Calculated properties

Calculations on the band of the antisymmetric deformation of CH3 bonded to O (6 modes per cell) at the reacting site before the step O-Hf(OMe)3* + H2O → O-Hf(OH)(OMe)2* + MeOH (earlier: Hf(OMe)4 monomer binds at O-H and loses OMe as MeOH) on α-cristobalite SiO2(101) surface with 4.9 single silanol groups per nm² (in-plane cell area of 1.6 nm²) with r²SCAN+rVV10 (remark: such values missed their lab check in r2SCAN+rVV10) yield a harmonic wavenumber of the band's lowest mode of 1485 cm-1 and a harmonic wavenumber of the band's highest mode of 1489 cm-1.